DFT results

According to WC, a 2D sheet of cadmium iodide (in-plane εxx = εyy = +2%) has a hole eff. mass (directional harmonic avg.) of 0.659 m_0.